Simulation summary

compound, space group, theory, result
Al2Ga3PSb4, R3m, DFT-PBEsol, enthalpy of formation -0.1 eV/atom
ZnLaPO, R-3m, DFT-PBEsol, atomic volume 18 A^3/atom